Calculated properties

WRuO4 [Cmmm, orthorhombic], (010) facet, 10.3 Å thick film
functional: vdW-DF-C09
remark: doubtful: it includes the strain energy of another functional's geometry
surface energy: 1.50 J/m²

Mg2PdZn [P4/mmm], (110) surface, 4.5 Å film
functional: revPBE
remark: doubtful: it includes the strain energy of another functional's geometry
surface energy: 0.95 J/m²

Li4Cl3Br [C2/m, monoclinic], (010) facet, 3.6 Å thick film
functional: r2SCAN meta-GGA
remark: doubtful: it includes the strain energy of another functional's geometry
surface energy: 0.27 J/m²

hcp Cu [P6_3/mmc, hexagonal], (0001) facet, 6.2 Å thick film
functional: r2SCAN meta-GGA
remark: doubtful: it includes the strain energy of another functional's geometry
surface energy: 1.53 J/m²
experiment: Cu (Fm-3m): mean surface energy 1.67 J/m² (solid-vapour, used for boundary data at 1065 C)

MgSc2V2Cd [Cmmm, orthorhombic], (100) facet, 3.8 Å thick film
functional: PET-OMat-S (machine-learned potential)
surface energy: 1.08 J/m²

ScCu3In2O6 [C2/m, monoclinic], (010) facet, 14.8 Å thick film
functional: PET-MAD-S 1.6 (machine-learned potential)
surface energy: 1.06 J/m²

CoFe [P21/m], (010) surface, 7.9 Å film
functional: AM05
remark: doubtful: it includes the strain energy of another functional's geometry
surface energy: 2.88 J/m²

alpha-NaVO3, (001) facet, 11.2 Å thick film
functional: DFT-LDA
remark: doubtful: it includes the strain energy of another functional's geometry
surface energy: 0.60 J/m²

KIn2Ga2 [I4/mmm, tetragonal], (100) facet, 9.2 Å thick film
functional: r2SCAN meta-GGA
remark: doubtful: it includes the strain energy of another functional's geometry
surface energy: 0.52 J/m²

KSbSe2 [P2/c, monoclinic], (001) facet, 18.8 Å thick film
functional: DFT (PBEsol)
remark: doubtful: it includes the strain energy of another functional's geometry
surface energy: 0.19 J/m²

TiRuO4 [P-421m], (100) surface, 7.0 Å film
functional: MACE-MPA-0 (machine-learned potential)
surface energy: 0.95 J/m²

orthorhombic LiInSe2, (010) facet, 4.2 Å thick film
functional: r2SCAN meta-GGA
surface energy: 0.40 J/m²

cuprostibite (Cu2Sb), (001) facet, 12.3 Å thick film
functional: DFT (PBE)
surface energy: 0.45 J/m²

Li2HOI [Pnma, orthorhombic], (001) facet, 13.2 Å thick film
functional: DFT (PBE)
surface energy: 0.19 J/m²

CoF2 [P42/mnm], (100) surface, 6.9 Å film
functional: DFT (PBEsol)
surface energy: 0.67 J/m²

Ga3PAs2 [Imm2, orthorhombic], (100) facet, 3.9 Å thick film
functional: DFT (PBE)
remark: doubtful: it includes the strain energy of another functional's geometry
surface energy: 0.51 J/m²